We ran HSE on Sc on Ga's site next to interstitial N in wurtzite GaN (space group P63mc) (in its lowest form at each charge) (remark: not checked against measurements) and found that its minimum eigenvalue of the elastic dipole tensor P(q = +1), electron chemical potential at the VBM (positive for a defect that expands the host) is 11.5 eV, its intermediate principal value of the elastic dipole tensor (positive = expansive) for charge state +1, Fermi level at the VBM is 22.1 eV and its largest principal value of the elastic dipole tensor in charge state +1 with the Fermi level at the VBM (positive for lattice expansion) is 31.3 eV.

We ran HSE on a cobalt dopant on a hafnium site (Co_Hf) in zircon-type HfO4Si (charge +1, spin 3, about C1 symmetry, nucleus: O with 1 Si at 1.62 Å, 1 Co at 2.03 Å and 1 Hf at 2.11 Å, 2.03 Å from the atom with the most spin) (remark: a lower, rearranged state exists; the ground state is unsure) and found that its ¹⁷O isotropic hyperfine coupling constant is -9.46 MHz, its electron–nuclear dipolar coupling constant T for ¹⁷O (A∥ = A_iso + 2T) is -4.57 MHz, its eQV_zz/h at the ¹⁷O nucleus is 4.02 MHz, its η_EFG is 0.25, its spin density integrated over the atom's Voronoi cell is 0.144 electrons and its site-projected net spin of s character (PAW sphere) is 0.008 electrons.

When an ordered alloy formed by replacing 1 out of every 16 Mo atoms with Y in Mo (space group Im-3m) (neutral Mo15Y cell of symmetry Pm-3m, in tension along [100], other stresses relaxed) is calculated with RPBE, the true tensile stress σ at ε = 1% is 3.14 GPa, the true tensile stress σ at ε = 2.5% is 7.50 GPa, the true tensile stress σ at ε = 5% is 13.7 GPa, the true tensile stress σ at ε = 7.5% is 18.5 GPa, the true tensile stress σ at ε = 10% is 21.5 GPa and the true tensile stress σ at ε = 12.5% is 21.9 GPa.

When the reaction Rh(CH2CHCHCH2)(Cp)* → Rh(cyclo[CCHCHCHCH])(CH2CHCHCH2)* + H* on Rh(100) is calculated with RPBE//rev-vdW-DF2 (remark: an adsorbate's ring lies on the surface, and has nearly left its metal; it probably has a faster way to split), the activation energy (E_a) relative to the adsorbed reactant state is 0.52 eV.

When an ordered monolayer of the thiol C6H6S (R-SH → RS* + ½ H2, R = phenyl) on (111) face of bare nickel (3.85 molecules per nm², 2 per cell) is calculated with optB88-vdW on rev-vdW-DF2 geometries (remark: not checked against measurements; uncertain by about 0.2 μB; a ring has leant over, and binds through its carbons), the change in the ferromagnetic slab's spin magnetic moment on monolayer formation is -0.7 μB per molecule.

We ran HSE06 ΔSCF on r2SCAN+rVV10 geometries on a C atom (in C2H5; bonded to 2 H and C, and to Si of the surface) of reacted AlEt3 (split into C4H10AlCl (with Cl from the slab, with no bond to the surface) and C2H5 (on Si)) on (2×1)-reconstructed Si0.5Ge0.5(100) with each dimer atom capped by a single Cl (coverage 0.82 per nm²) (remark: not checked against measurements; one random arrangement of the alloy; other products may be lower) and found that its C 1s BE shift from C bound to 2 H, C and Al in gas-phase TEAl is -0.04 eV.

We ran PBE0-D3(BJ)//ωB97X-D3(BJ) on the gas-phase ion-pair formation e⁻ + HfCl2(NMe2) → HfCl2⁻ + NMe2⁺ (rearranged) + e⁻ (remark: not checked against measurements) and found that its minimum energy thermochemically required for the reaction at 0 K is 8.71 eV.

We ran r²SCAN on an O atom (bonded to 4 In; 3.66 Å from the defect) at interstitial H (charge +1; as a hydroxyl; nearest metals In at 2.6 Å, Ga at 2.7 Å, In at 2.7 Å, In at 2.8 Å and In at 2.8 Å) in amorphous oxide with a metal composition of In:Ga:Zn = 3:1:1 (remark: not checked against measurements; a learned potential made the glass; without the cell's charged background, about 0.2 eV higher per unit of positive charge; with the core hole its sign may differ) and found that its O 1s binding energy shift without final-state effects, relative to the O average in the defect-free film is 0.40 eV and its initial-state chemical shift of the O 1s XPS binding energy from the same atom's defect-free value is 0.11 eV.

When Al(N(CH3)2)2Cp on the Al-terminated Ni2Al3(10-11) surface is calculated with r2SCAN+rVV10//rev-vdW-DF2 (remark: the same calculation in rev-vdW-DF2 missed its lab check on binding energies; an adsorbate's ring lies on the surface, and has nearly left its metal), the adsorption free energy in the harmonic approximation at 200 °C and 10 Pa is -1.75 eV, the adsorption free energy in the harmonic approximation at 300 °C and 10 Pa is -1.37 eV and the adsorption free energy in the harmonic approximation at 400 °C and 10 Pa is -1.01 eV.

When an O-vacancy–2H complex near the Al2O3/In0.5Ga0.5As(001) interface, In0.5Ga0.5As cation-terminated (0.1 Å into the In0.5Ga0.5As from interface 1, the upper cation-terminated (001) face of In0.5Ga0.5As against Al2O3) is calculated with HISS (remark: one site in one model; not checked against measurements), the passivation energy referenced to molecular H2 (negative = exothermic, E_F at mid-gap of In0.5Ga0.5As) is -0.09 eV.

When the product complex of the gas-phase protolysis Pt(CH3)3Cp + N2H4 → Pt(NH2NH)(CH3)3 + CpH (singlet) is calculated with r2SCAN-D4//ωB97X-D3(BJ) (remark: not checked against measurements), the relative enthalpy ΔH at 298 K (isolated reactants taken as zero) is 47.7 kJ/mol.

We ran PBEsol on HSE06 geometries on a scandium dopant on a zirconium site adjacent to a nitrogen dopant on an oxygen site (Sc_Zr–N_O) in m-O2Zr (charge -1, spin 1/2, on the O site with 4 Zr at a mean 2.21 Å, about C1 symmetry) (remark: this charge is never the stable one) and found that its net spin magnetization summed over all N sites is 0.71 electrons, its net spin magnetization summed over all O sites is 0.28 electrons, its net spin magnetization summed over all Sc sites is 0.02 electrons and its net spin magnetization summed over all Zr sites is 0.00 electrons.